Experiment gives Zr (α (hcp), P63/mmc) a mean surface energy of 1.9 J/m². With LDA, we obtain for the (001) surface plane of face-centered cubic Zr (11.3 Å film) (remark: doubtful: it includes the strain energy of another functional's geometry) a surface energy of 1.61 J/m2.

Calculations on the (100) surface plane of orthorhombic Ni₂MgP in Pnma (6.4 Å film) with MACE-MPA-0 (machine-learned potential) yield a surface energy of 1.52 J/m2.

Calculations on the (112̄0) surface plane of trigonal Mg₂BaP₂ in P3̄m1 (11.0 Å film) with PBE+D4 (remark: doubtful: it includes the strain energy of another functional's geometry) yield a surface energy of 0.89 J/m2.

In experiments on W (Im-3m), the mean surface energy is 2.9 J/m² (crystal-vapor). With PBEsol, we obtain for the (111) surface plane of cubic W in Im3̄m (14.6 Å film) a surface energy of 3.84 J/m2.

Calculations on the (101̄1) surface plane of trigonal Gd₂O₂Se in P3̄m1 (6.0 Å film) with PBEsol yield a surface energy of 1.47 J/m2.

As measured, ZnSe (F-43m) has a surface energy of 0.6 J/m² ((110) face, fracture energy, fracture experiments). With r²SCAN, we obtain for the (101̄0) surface plane of wurtzite ZnSe in P6₃mc (10.4 Å film) a surface energy of 0.38 J/m2.

Calculations on the (110) surface plane of cubic RuGe in Pm3̄m (4.2 Å film) with LDA yield a surface energy of 1.80 J/m2.

Calculations on the (11-20) surface of CuPt-ordered InGaSb2 in R3m (4.5 Å film) with PBE yield a surface energy of 0.30 J/m2.